triclinic Li2InGaSeTe3 (P1), under 6 GPa by PBEsol → lowest q = 0 optical phonon frequency ν_opt (minus sign if imaginary) 45.34 1/cm